According to r²SCAN ΔSCF, an O atom (neighbours Zn at 1.98 Å (which has 4 O), In at 2.19 Å (6 O), In at 2.23 Å (5 O), In at 2.24 Å (6 O); 2.63 Å from the defect) at an O vacancy holding one H (charge +1; as H on metal; the missing O was bonded to 2 In and 2 Zn; nearest metals Zn at 1.9 Å, In at 2.0 Å, In at 2.4 Å, Zn at 2.5 Å and Zn at 3.8 Å) in InGaZnO₄ in the amorphous phase (remark: not checked against measurements; a learned potential made the glass; without the cell's charged background, about 0.2 eV higher per unit of positive charge) has a core-level O 1s binding-energy shift (relative to its element's mean in the defect-free film) of -0.13 eV.
According to PBEsol ΔSCF on r²SCAN geometries, a substitutional Ga impurity at the Zr site in m-ZrO₂ (charge -1, atom: O with 1 Ga at 2.11 Å and 3 Zr at 2.14 to 2.29 Å, 2.1 Å from the defect) (remark: such values missed their lab check) has a core-level O 1s binding-energy shift (relative to the same site in the perfect crystal) of -0.45 eV and a core-level O 1s binding-energy shift (relative to the mean over O's sites in the perfect crystal) of -0.23 eV.
According to r²SCAN ΔSCF, an O atom (of a hydroxyl; neighbours Zn at 2.09 Å (which has 4 O), Zn at 2.10 Å (4 O), In at 2.21 Å (5 O); H at 0.983 Å; 0.98 Å from the defect) at an O vacancy holding two H (charge +2; as one H on metal and a hydroxyl; the missing O was bonded to 3 In and 1 Ga; nearest metals Ga at 1.8 Å, In at 2.3 Å, In at 2.3 Å, In at 2.3 Å and In at 3.5 Å) in amorphous In-Ga-Zn oxide (In:Ga:Zn = 5:1:3) (remark: a learned potential made the glass; without the cell's charged background, about 0.2 eV higher per unit of positive charge) has a core-level O 1s binding-energy shift (relative to its element's mean in the defect-free film) of 1.59 eV.
According to HSE06 ΔSCF, an O atom (bonded to 4 Hf at 2.11 to 2.32 Å; 1.9 Å into the amorphous HfO2 from the SiO2/HfO2 interface nearest the channel's upper face) in a stack of HfO₂/SiO₂ dielectric stack on the (001) surface of Si₀.₇₅Ge₀.₂₅ constrained in plane to the Si lattice constant (remark: atoms' shifts narrowly missed their lab check; one small model of the interface; the alloy is an ordered stand-in; includes this model's interface dipole) has a core-level O 1s binding-energy shift (relative to the mean line inside the amorphous SiO2 on the channel's upper face) of -1.15 eV.
At the HSE06 ΔSCF on r²SCAN+rVV10 geometries level, an O atom (in C2H8HfInO3; bonded to Hf and In; accepting an H bond from O) of the adsorbed product of the step Hf-O-H* + InMe3 → Hf-O-InMe2* + CH4 (earlier: HfCl4 binds at O-H and loses Cl as HCl, then H2O replaces the grafted group's Cl with OH, releasing HCl (three times)) on α-cristobalite SiO₂ (101) with silanol number αOH = 4.9 nm⁻² (single silanols) (adsorbed at an areal density of 0.61/nm²) (remark: not checked against measurements; the product may have lower forms) shows a core-level O 1s binding-energy shift (relative to O bonded to 2 H in gaseous H2O) of -4.42 eV.
At the LAK ΔSCF on r²SCAN geometries level, an O atom (bonded to 2 Hf at 1.98 to 2.04 Å and 1 Ti at 2.22 Å; 2.2 Å into the amorphous HfO2 from the electrode's outer plane) in a stack of TiN(001)–amorphous HfO₂–TiN(001) junction (remark: atoms' shifts narrowly missed their lab check; one small model of the interface; the stack has a lower, rebuilt form; the shift's zero is unsure by a few tenths of an eV) shows a core-level O 1s binding-energy shift (relative to the mean line 3 to 5.5 Å from the metal in the amorphous HfO2) of -0.34 eV.
According to LAK ΔSCF on r²SCAN geometries, a random atom in amorphous In-Zn-O with In:Zn = 1:2 (undefected) (remark: not checked against measurements; a learned potential made the glass) has a core-level O 1s binding-energy shift (relative to its element's mean in the defect-free film, highest of 16 sites) of 0.48 eV, a scatter (1σ) of the core-level O 1s binding-energy shift (over 16 sites) of 0.28 eV, a core-level O 1s binding-energy shift (relative to its element's mean in the defect-free film, mean over the 3 sites where it's bonded to 2 In and 2 Zn) of -0.01 eV, a core-level O 1s binding-energy shift (relative to its element's mean in the defect-free film, mean over the 3 sites where it's bonded to 3 In and 1 Zn) of 0.09 eV, a core-level O 1s binding-energy shift (relative to its element's mean in the defect-free film, mean over the 4 sites where it's bonded to 1 In and 3 Zn) of 0.05 eV and a core-level Zn 2p binding-energy shift (relative to its element's mean in the defect-free film, mean over 4 sites) of 0.24 eV.
At the HSE06 ΔSCF on r²SCAN+rVV10 geometries level, an O atom (in CH3O2; bonded to C, and to Si of the surface) of reacted HCOOH (turned into CH3O2 (with H from the slab, on Si)) on H/Si₀.₅Ge₀.₅(100)-(2×1) with two H per dimer, one on each atom (adsorbed at an areal density of 0.82/nm²) (remark: not checked against measurements; one random arrangement of the alloy; other products may be lower) shows a core-level O 1s binding-energy shift (relative to O bonded to C in gaseous HCOOH) of -2.60 eV.
At the r²SCAN ΔSCF on HSE06 geometries level, an O atom (bonded to 3 Zr at 2.04 to 2.22 Å; 0.7 Å into the amorphous ZrO2 from the interface) in a stack of a-ZrO₂-coated a-Al₂O₃ (remark: atoms' shifts narrowly missed their lab check; one small model of the interface) shows a core-level O 1s binding-energy shift (relative to the mean line inside the amorphous ZrO2) of -0.03 eV.
According to PBEsol ΔSCF on r²SCAN+rVV10 geometries, an O atom (in OH; bonded to H, and to Si of the surface) of reacted acetic acid (split into C2H3O (on Ni and Si) and OH (on Si)) on bare NiSi(010), in the setting Pnma, whose b is the shortest axis (coverage 0.89 per nm²) (remark: not checked against measurements; the thin slab distorts; the surface is metastable, as it has a lower form; other products may be lower) has a core-level O 1s binding-energy shift (relative to O bonded to H and C in gaseous AcOH, after adding the adsorbate-free surface's work function) of -4.03 eV.
According to HSE06 ΔSCF on r²SCAN geometries, an O atom (of a hydroxyl; neighbours Zn at 2.06 Å (which has 4 O), In at 2.23 Å (6 O), In at 2.31 Å (6 O); H at 0.980 Å; 0.98 Å from the defect) at interstitial H (charge +1; as a hydroxyl; nearest metals In at 2.6 Å, Zn at 2.6 Å, In at 2.7 Å, In at 3.1 Å and In at 3.2 Å) in amorphous In-Zn-O with In:Zn = 2:1 (remark: a learned potential made the glass; includes a lasting rearrangement of the glass; without the cell's charged background, about 0.2 eV higher per unit of positive charge) has a core-level O 1s binding-energy shift (relative to its element's mean in the defect-free film) of 1.43 eV.
At the r²SCAN ΔSCF level, an O atom (neighbours Ga at 1.85 Å (which has 4 O), In at 2.09 Å (6 O), In at 2.10 Å (6 O)) in amorphous multicomponent oxide with In, Ga and Zn cations in a mole ratio of 3:1:1 (defect-free, melt-quenched sample 1) (remark: not checked against measurements; a learned potential made the glass) shows a core-level O 1s binding-energy shift (relative to its element's mean in the defect-free film) of -0.34 eV.
According to HSE06 ΔSCF on r²SCAN geometries, interstitial N next to interstitial N in monoclinic HfO2 (space group P21/c) (charge +2, on the O site with 3 Hf at 2.04 to 2.14 Å, atom: O with 1 N at 1.31 Å and 3 Hf at 2.12 to 2.72 Å, 1.3 Å from the defect) (remark: such values missed their lab check) has a core-level O 1s binding-energy shift (relative to the same site in the perfect crystal) of 3.87 eV and a core-level O 1s binding-energy shift (relative to the mean over O's sites in the perfect crystal) of 3.61 eV.
According to r²SCAN ΔSCF, an O atom (of a hydroxyl; neighbours In at 2.15 Å (which has 6 O), In at 2.17 Å (6 O), Zn at 2.25 Å (5 O); H at 0.970 Å; 0.97 Å from the defect) at interstitial H (charge -1; as a hydroxyl; nearest metals In at 2.6 Å, In at 2.6 Å, Ga at 2.7 Å, Zn at 2.8 Å and In at 3.1 Å) in amorphous In-Ga-Zn oxide (In:Ga:Zn = 3:1:2) (remark: a learned potential made the glass; it may ionize in a larger cell; metals trap two of the electrons, and in HSE06 such forms are almost never as stable as charge +1; without the cell's charged background, about 0.2 eV higher per unit of positive charge) has a core-level O 1s binding-energy shift (relative to its element's mean in the defect-free film) of 1.52 eV.
According to HSE06 ΔSCF, an O atom (bonded to 2 Si at 1.62 to 1.65 Å with an angle of 132°; 3.1 Å from the defect's centre; 1.5 Å into the amorphous SiO2 from the interface) at a Si dangling bond (backed by three Si, a centre of the Pb family) (charge 0; spin moment 1 μB; 0.9 Å into the Si from the interface) in a stack of model 3 of the SiO₂/Si(001) interface (remark: atoms' shifts narrowly missed their lab check; one small model of the interface; the mean of any spin-split line) has a core-level O 1s binding-energy shift (relative to the mean line inside the amorphous SiO2 without the defect) of -0.83 eV.
According to LAK ΔSCF on r²SCAN geometries, an O atom (of a hydroxyl; neighbours Zn at 1.98 Å (which has 5 O), In at 2.15 Å (6 O); H at 0.982 Å; 0.98 Å from the defect) at interstitial H (charge -1; as a hydroxyl; nearest metals Zn at 2.4 Å, In at 2.7 Å, In at 2.8 Å, Ga at 2.8 Å and Ga at 3.0 Å) in amorphous multicomponent oxide with In, Ga and Zn cations in a mole ratio of 1:3:2 (remark: a learned potential made the glass; it may ionize in a larger cell; metals trap two of the electrons, and in HSE06 such forms are almost never as stable as charge +1; without the cell's charged background, about 0.2 eV higher per unit of positive charge) has a core-level O 1s binding-energy shift (relative to its element's mean in the defect-free film) of 0.76 eV.